DFT results

| compound | system | method | remark | result |
|---|---|---|---|---|
| non-crystalline In-Zn oxide of metal composition In:Zn = 2:1 | O atom (neighbours Zn at 1.91 Å (which has 4 O), Zn at 1.92 Å (4 O), In at 2.09 Å (5 O), Zn at 2.11 Å (5 O); 3.36 Å from the defect) at an O vacancy holding one H (charge -1; as H on metal; the missing O was bonded to 3 In; nearest metals In at 1.9 Å, In at 2.0 Å, In at 2.7 Å, Zn at 3.0 Å and Zn at 3.1 Å) | LAK on r2SCAN geometries | such values missed their lab check; a learned potential made the glass; it may ionize in a larger cell; metals trap two of the electrons, and in HSE06 such forms are almost never as stable as charge +1 | C_Q(¹⁷O) 2.55 MHz; asymmetry η_Q of the quadrupole coupling tensor 0.45 |
| non-crystalline In-Ga oxide of metal composition In:Ga = 1:2 | O atom (bonded to 1 In and 2 Ga at 1.83 to 2.15 Å), sample 3, generated by quenching, no defect introduced | LAK on r2SCAN geometries | such values missed their lab check; a learned potential made the glass | C_Q(¹⁷O) 5.49 MHz |
| amorphous InGaZnO4 quenched at 270 K/ps | O atom (neighbours Zn at 2.03 Å (which has 5 O), In at 2.05 Å (6 O), In at 2.14 Å (4 O); 3.57 Å from the defect) at an O vacancy with one H 3.0 Å away (charge -1; as H on metal; the missing O was bonded to 1 In, 1 Ga and 1 Zn; the metals nearest to the vacant site are Zn at 1.6 Å, In at 2.0 Å, Ga at 2.5 Å, Zn at 3.1 Å and Zn at 3.5 Å) | HSE06 on r2SCAN geometries | such values missed their lab check; a learned potential made the glass; it may ionize in a larger cell; metals trap two of the electrons, and in HSE06 such forms are almost never as stable as charge +1; includes a lasting rearrangement of the glass | C_Q(¹⁷O) 5.52 MHz; asymmetry η_Q of the quadrupole coupling tensor 0.06 |
| amorphous In-Ga-Zn-O (In:Ga:Zn = 1:3:2) | O atom (bonded to 3 Ga at 1.85 to 1.89 Å), sample 6, generated by quenching, no defect introduced | r2SCAN with semicore states | such values missed their lab check; a learned potential made the glass | C_Q(¹⁷O) 6.04 MHz |
| amorphous In2O3 | O atom (neighbours In at 2.12 Å (which has 4 O), In at 2.15 Å (6 O), In at 2.32 Å (6 O), In at 2.35 Å (6 O); 3.56 Å from the defect) at interstitial H (charge -1; as H on metal; nearest metals In at 2.0 Å, In at 2.1 Å, In at 2.4 Å, In at 2.8 Å and In at 3.3 Å) | LAK on r2SCAN geometries | such values missed their lab check; a learned potential made the glass; usually not the lowest form at this charge | C_Q(¹⁷O) 3.99 MHz; asymmetry η_Q of the quadrupole coupling tensor 0.71 |
| amorphous In-Ga-Zn-O (In:Ga:Zn = 3:2:1) | O atom (bonded to 2 In and 2 Ga at 1.83 to 2.22 Å), sample 5, generated by quenching, no defect introduced | LAK on r2SCAN geometries | such values missed their lab check; a learned potential made the glass | C_Q(¹⁷O) -2.91 MHz |
| amorphous In-Ga-Zn-O (In:Ga:Zn = 3:1:1) | O atom (bonded to 2 In and 1 Ga; 3.29 Å from the defect) at interstitial H (charge -1; as a hydroxyl; nearest metals In at 2.6 Å, Zn at 2.8 Å, In at 2.8 Å, In at 2.9 Å and In at 3.0 Å) | HSE06 on r2SCAN geometries | such values missed their lab check; a learned potential made the glass; it may ionize in a larger cell; metals trap two of the electrons, and in HSE06 such forms are almost never as stable as charge +1; includes a lasting rearrangement of the glass | C_Q(¹⁷O) 5.57 MHz |
| amorphous In-Ga-Zn-O (In:Ga:Zn = 4:2:3) | O atom (bonded to 1 In, 1 Ga and 1 Zn; 3.24 Å from the defect) at an O vacancy with one H 2.7 Å away (charge -1; as H on metal; the missing O was bonded to 1 In, 1 Ga and 1 Zn; the metals nearest to the vacant site are Zn at 1.8 Å, In at 1.8 Å, In at 2.8 Å, In at 2.9 Å and Ga at 3.1 Å) | r²SCAN | such values missed their lab check; a learned potential made the glass; metals trap two of the electrons, and in HSE06 such forms are almost never as stable as charge +1 | C_Q(¹⁷O) 3.99 MHz; asymmetry η_Q of the quadrupole coupling tensor 0.30 |
| amorphous In-Ga-Zn-O (In:Ga:Zn = 5:1:3) | O atom (bonded to 4 In at 2.09 to 2.29 Å) (the higher in coupling of 2 such), sample 6, generated by quenching, no defect introduced | LAK on r2SCAN geometries | such values missed their lab check; a learned potential made the glass | C_Q(¹⁷O) 2.20 MHz |
| amorphous Ga2O3 | O atom (bonded to 4 Ga; 2.59 Å from the defect) at an O vacancy holding two H (charge +2; as one H on metal and a hydroxyl; the missing O was bonded to 3 Ga; nearest metals Ga at 1.7 Å, Ga at 2.1 Å, Ga at 2.9 Å, Ga at 3.3 Å and Ga at 3.4 Å) | HSE06 on r2SCAN geometries | such values missed their lab check; a learned potential made the glass | C_Q(¹⁷O) 2.83 MHz |
| non-crystalline Ga-Zn oxide of metal composition Ga:Zn = 1:1 | O atom (bonded to 1 Ga and 3 Zn at 1.85 to 2.04 Å), sample 6, generated by quenching, no defect introduced | r2SCAN with semicore states | such values missed their lab check; a learned potential made the glass | C_Q(¹⁷O) -1.85 MHz |
| non-crystalline In-Zn oxide of metal composition In:Zn = 1:3 | O atom (bonded to 1 In and 3 Zn at 1.97 to 2.18 Å), sample 7, generated by quenching, no defect introduced | LAK on r2SCAN geometries | such values missed their lab check; a learned potential made the glass | C_Q(¹⁷O) 3.37 MHz |